With rev-vdW-DF2, we obtain for Cl transfer to the surface (SiH₂Cl₂* → SiH₂Cl* + Cl*) on the Si-terminated Mo₃Si(110) slab with a preadsorbed I layer of 5.9 atoms nm⁻² (1.35 nm² cell) (remark: not checked against measurements; an adsorbed state may be short-lived) an energy change of the surface reaction, each species adsorbed on its own of 1.27 eV.
Calculations on vacancy-mediated Hf diffusion in Al₃Ru₂ (space group I4/mmm) (starting from Hf on Ru's site and a vacancy of Ru, whose lowest pair has Hf moved to Al's site) with PBEsol on r2SCAN geometries (remark: not checked against measurements; the host rearranges differently round the pair and the lone vacancy) yield a solute–vacancy binding enthalpy at 0 K (positive when the pair is bound) of 0.27 eV.
With RPBE//rev-vdW-DF2, we obtain for SiHI₂* dissociation to SiI₂* + H* on the Ru/Si termination of CsCl-type RuSi(110), F-precovered at 14.4 nm⁻² (0.97 nm² cell) (remark: the layer has a lower arrangement that the search missed; the surface itself rearranges; the layer rearranges into a lower form than its reference; the search may have missed a lower arrangement of the layer; may include a further rebuilding of the surface; the layer is metastable; only an estimate, as no saddle converged) a change in transition-state energy from the clean surface, with both energies relative to the gas of 2.64 eV.
Calculations on subsurface B (interstitial) at stepped Rh(211) (1.4 B atoms/nm², most stable site 2.15 to 4.3 Å deep) with r2SCAN+rVV10 on rescaled rev-vdW-DF2 geometries (remark: the same calculation in rev-vdW-DF2 missed its lab check on pure metals; the slab may have a lower magnetic state) yield a ΔE_abs for BH₃(g) → B(abs) + 3/2 H₂(g) (negative if exothermic) of -1.19 eV and a relative energy vs. surface B of 1.04 eV.
Calculations on an ordered monolayer of the thiol C12H10S (R-SH → RS* + ½ H2, R = biphenyl-4-yl) on pristine Ta(110) with r2SCAN+rVV10 on rev-vdW-DF2 geometries (remark: not checked against measurements; a small difference, which magnifies errors) yield an energy change per molecule added on taking the packing density from 4.35 to 5.21 per nm² (negative if energy is released) of -2.3 eV.
With r²SCAN, we obtain for the [12̄10](303̄2) symmetric tilt GB (tilt axis, then GB plane) in hcp Hf a shortest hafnium-hafnium distance of 2.84 angstrom.
Calculations on hexagonal MoTe₂ (2H, P63/mmc) with 6.25% Sb occupancy of the Te site (1.6×10²¹ Sb atoms/cm³) (bulk layered crystal, periodic array of neutral dopants, at the undoped r2SCAN+rVV10 lattice, site symmetry 3m) with r2SCAN+rVV10 (remark: not checked against measurements) yield a mean NN distance dNN of Sb of 2.736 angstrom, a displacement Δr of Sb relative to the host lattice site of 0.11 angstrom and an avg. NN bond length of the replaced host atom (undoped) of 2.722 angstrom.
Calculations on the splitting of surface-bound SiH₄ into adsorbed SiH₃ and one hydrogen adatom on the silicon-terminated (112) face of tetragonal MoSi₂ precovered with 6.5 bromine atoms per square nanometer (1.24 nm² cell) with RPBE//rev-vdW-DF2 (remark: the surface itself rearranges; the layer has a lower arrangement that the search missed; the layer rearranges into a higher form than its reference, and a lower one may exist; the reactant is unbound in this method, so this means little) yield an energy barrier for the surface reaction from the adsorbed initial state of 1.08 eV.
Calculations on an O atom (bonded to 1 Si at 1.64 Å and 2 Hf at 2.14 to 2.20 Å; 2.4 Å from the defect's centre; 0.6 Å into the amorphous SiO2 from the SiO2/HfO2 interface nearest the channel's upper face) at an O vacancy (charge 0; 1.5 Å into the amorphous HfO2 from the SiO2/HfO2 interface nearest the channel's upper face) in a stack of HfO2/SiO2 on Si(110) with HSE06 ΔSCF (remark: atoms' shifts narrowly missed their lab check; one small model of the interface) yield an O 1s chemical shift relative to the same atom in the absence of the defect of 0.30 eV.
Calculations on Nb_B in zinc-blende BN (with the pure elements as reservoirs) with rev-vdW-DF2 with HSE06 band edges (remark: not converged with the cell's size; not checked against measurements) yield a ΔHf (EF = E_VBM + Eg/2) of 10.37 eV and a favoured charge state with the Fermi energy at the middle of the band gap of 1 e.
With r²SCAN, we obtain for an O atom (bonded to 3 In; 3.27 Å from the defect) at interstitial H (charge -1; as a hydroxyl; nearest metals In at 2.6 Å, In at 2.7 Å, In at 2.8 Å, In at 3.5 Å and In at 3.6 Å) in amorphous In2O3 (remark: such values missed their lab check; a learned potential made the glass; the structure isn't a minimum in HSE06; it may ionize in a larger cell; metals trap two of the electrons, and in HSE06 such forms are almost never as stable as charge +1; includes a lasting rearrangement of the glass) an oxygen-17 quadrupolar coupling C_Q of 4.36 MHz and an EFG asymmetry parameter η of 0.19.
With harmonic transition-state theory on optB88-vdW//rev-vdW-DF2, we obtain for the reaction Si2H6* → 2 SiH3* on Si-terminated CoSi2(111) precovered with 2.7 (Cp) per nm² (1.49 nm² cell) (remark: the same calculation in rev-vdW-DF2 missed its lab check on clean surfaces' barriers; the barrier may be far too high, as the path may not begin at the reactant's lowest pose; the layer rearranges into a higher form than its reference, and a lower one may exist; the search may have missed a lower arrangement of the layer) a log10 of the rate constant of the forward reaction in s⁻¹ at 200 °C of -2.8, a log10 of the rate constant of the forward reaction in s⁻¹ at 300 °C of -0.4, a log10 of the rate constant of the forward reaction in s⁻¹ at 400 °C of 1.3, a base-10 logarithm of the per-site reverse rate constant in s⁻¹ at 300 °C and unit coverages of -7.2 and a log10(sr) at 300 °C, with sr the reactive sticking coefficient without blocking by the layer of -11.6.
Calculations on an intermediate of the gas-phase ligand exchange TiHI3 + BH3 → TiH2I2 + BH2I (singlet, with both the old and the new bonds) with PBE0-D3(BJ)//ωB97X-D3(BJ) (remark: not checked against measurements) yield a H − H(separated reactants) at 298 K of -120.1 kJ/mol.
With ωB97X-D3(BJ), we obtain for the transition state of the gas-phase abstraction Ni(tmeda)Cl2 + Cl → Ni(CH3N(CH2)CH2CH2N(CH3)CH3)Cl2 + HCl (doublet path; tmeda: tetramethylethylenediamine) (remark: spin-contaminated) a magnitude of the imaginary vibrational frequency of 978 cm-1, a sum of Hirshfeld charges on the atoms of the first reactant of 0.14 e and an integrated spin density on the atoms of reactant 1 of 0.66.
With binary-encounter-Bethe (BEB) theory on Hartree-Fock orbitals with an ωB97M-V threshold, we obtain for gaseous La(NMe2)2(OH) (name: bis(dimethylamido)(hydroxo)lanthanum) (remark: not checked against measurements) an electron collisional ionisation rate coefficient in a Maxwellian plasma with kT_e = 2 eV of 1.1e-15 m³/s, an electron collisional ionisation rate coefficient in a Maxwellian plasma with kT_e = 3 eV of 6.5e-15 m³/s, an electron collisional ionisation rate coefficient in a Maxwellian plasma with kT_e = 5 eV of 3.5e-14 m³/s and an electron collisional ionisation rate coefficient in a Maxwellian plasma with kT_e = 10 eV of 1.6e-13 m³/s.
With r²SCAN, we obtain for an O atom (bonded to 1 Ga and 3 Zn; 3.90 Å from the defect) at an O vacancy (charge 0; the missing O was bonded to 1 Ga and 3 Zn; nearest metals Ga at 1.4 Å, Zn at 1.7 Å, Zn at 1.8 Å, Zn at 2.5 Å and Zn at 3.5 Å) in amorphous In-Ga-Zn oxide (In:Ga:Zn = 1:3:6) (remark: such values missed their lab check; a learned potential made the glass; the sign means little, as η is near 1) an oxygen-17 quadrupolar coupling C_Q of -2.79 MHz and an EFG asymmetry parameter η of 0.93.